Simulation summary

HfO2: monoclinic HfO2 with 1 F and 2 H added, in charge state +1, structure 5f4c41 was studied in PBEsol, where its total energy change from the initial state equals -0.80 eV.
Within r²SCAN, Si: silicon with 1 B, 1 P and 1 H added, and 1 Si removed, in charge state +1, structure 27e7d8 is found to have a total energy change from the initial state of -1.26 eV.